WC gives LiCaYF6 [P3] an energy of formation of -3.80 eV/atom.

PET-OMat-S (machine-learned potential) predicts that Ti4ZrRh [P4/mmm] (remark: without LO-TO splitting) has a top optical phonon of 289 cm-1.

PBE0 gives GeSiO4 [I41md] (+2% uniaxial strain along [110], other dimensions held) a calculated band gap of 5.78 eV.

vdW-DF2 predicts that CoSiN2 [P63/mmc, No. 194] has a lowest optical phonon at the zone centre (negative if imaginary) of 96.58 cm⁻¹.

GGA-PBEsol predicts that Mn2GaSi [Immm] has a calculated band gap of 0.00 eV.

EAM (force field) predicts that Mo [P6/mmm, No. 191] (remark: doubtful: it relaxed to a cell whose proportions differ from the given one's by over 8%) has a lowest optical phonon at the zone centre (negative if imaginary) of -91.65 cm⁻¹.

HSE gives Ge5SSeTe3 [Cm, No. 8] (ε_biax = +2% in the (001) plane) a longest distance from Te to its first shell of neighbours of 3.371 Å and a strain normal to the (001) plane of -1.556 %.

GGA-PBEsol predicts that Pt2SrBa3I2 [Pm, No. 6] has a density of states within about 0.4 eV of the Fermi level of 0.470 states/eV per atom, a shear modulus (Hill average) of 13.65 GPa, a Young's modulus (Hill average) of 35.63 GPa, a highest zone-centre vibration of the computed cell of 125.7 cm⁻¹, an energy of mixing from Sr2PtI and Ba2PtI in the P21/m structure of -3.712 meV/atom and a Poisson's ratio (Hill average) of 0.305.